Calculated properties

Calculations on the hexagonal Sn3Sc(0001) surface (space group P63/mmc) (8.4 Å film) with r²SCAN yield a mean distance to the nearest neighbour of 3.058 Å, a distance between the film's outermost nuclei of 5.686 Å and a shortest distance between two atoms of 2.966 Å.